Simulation summary

Within r2SCAN+rVV10, a Ru atom (in C8H10O2Ru; bonded to 6 C, and to 3 Ta of the surface) of the adsorbed product of the step Ru(dmbd)(CO)3 → Ru(dmbd)(CO)2* + CO* (dmbd = 2,3-dimethylbutadiene) on clean Ta(110) (θ = 0.81 nm⁻²) (remark: the product may have lower forms) is found to have a minimum Ru–C bond length of 2.06 Å, a longest Ru–C bond length of 2.23 Å, a shortest Ru–Ta_surf bond distance of 2.74 Å, a distance from Ru to the farthest surface Ta atom bonded to it of 3.34 Å and a z − z(top heavy atom of the adsorbate-free surface) of 2.1 Å.